DFT results

unsupported (101) nanosheet comprising 6 cationic layers of t-Hf0.5Zr0.5O2 (P42/nmc), indexed on a 3.6 × 3.6 × 5.2 Å cell, Hf and Zr in alternate planes, bare, doped with 1 Ti for Hf per 45 Å² cell, dopants in the outermost cation layer by LDA on r2SCAN+rVV10 geometries (remark: the same calculation in r2SCAN+rVV10 missed its lab check; the doped film is only metastable) -> Ti seg. energy vs. mid-film position (favorable when negative) 0.186 eV per Ti